Calculated properties

PBEsol on rescaled r2SCAN geometries run on Cu (Fm-3m, #225), vacancy-trapped nitrogen (remark: not checked against measurements) finished: log₁₀(N_vac/N_host) for a trapped N fraction of 0.5 at T = 100 °C = -6.2, log₁₀(N_vac/N_host) for a trapped N fraction of 0.5 at T = 400 °C = -3.9, log₁₀(N_vac/N_host) for a trapped N fraction of 0.5 at T = 800 °C = -2.8
r2SCAN on rescaled RPBE geometries run on Co (Fm-3m, #225), vacancy-trapped nitrogen, FM (remark: not checked against measurements; this functional tends to overestimate metals' moments) finished: log₁₀(N_vac/N_host) for a trapped N fraction of 0.5 at T = 100 °C = -9.1, log₁₀(N_vac/N_host) for a trapped N fraction of 0.5 at T = 400 °C = -5.4, log₁₀(N_vac/N_host) for a trapped N fraction of 0.5 at T = 800 °C = -3.7
r2SCAN run on Al2Cu (I4/mcm, #140), N bound to the Cu vacancy (remark: not checked against measurements) finished: log₁₀(N_vac/N_host) for a trapped N fraction of 0.5 at T = 100 °C = -4.5, log₁₀(N_vac/N_host) for a trapped N fraction of 0.5 at T = 400 °C = -3.0, log₁₀(N_vac/N_host) for a trapped N fraction of 0.5 at T = 800 °C = -2.3
r2SCAN+rVV10 on rescaled r2SCAN geometries run on Rh (Fm-3m), N trapped at a vacancy (remark: not checked against measurements) finished: log₁₀(N_vac/N_host) for a trapped N fraction of 0.5 at T = 100 °C = -13.2, log₁₀(N_vac/N_host) for a trapped N fraction of 0.5 at T = 400 °C = -7.6, log₁₀(N_vac/N_host) for a trapped N fraction of 0.5 at T = 800 °C = -5.1
r2SCAN+rVV10 on rescaled r2SCAN geometries run on Si2Ti (Fddd, #70), N bound to the Si vacancy (remark: not checked against measurements) finished: log₁₀(N_vac/N_host) for a trapped N fraction of 0.5 at T = 100 °C = -16.8, log₁₀(N_vac/N_host) for a trapped N fraction of 0.5 at T = 400 °C = -9.7, log₁₀(N_vac/N_host) for a trapped N fraction of 0.5 at T = 800 °C = -6.3
RPBE on rescaled r2SCAN geometries run on IrSi (Pnma, #62), N bound to the Si vacancy (remark: not checked against measurements) finished: log₁₀(N_vac/N_host) for a trapped N fraction of 0.5 at T = 100 °C = -13.3, log₁₀(N_vac/N_host) for a trapped N fraction of 0.5 at T = 400 °C = -7.7, log₁₀(N_vac/N_host) for a trapped N fraction of 0.5 at T = 800 °C = -5.1